Cs2ScBr5 [P4/mmm] by HSE12s → theoretical band gap 4.4 eV
rhombohedral TiNb3Co7Cu [R3m, #160], uniaxial strain ε = -4.5% along [11-20] by DFT-r2SCAN → volume 12 Å³/atom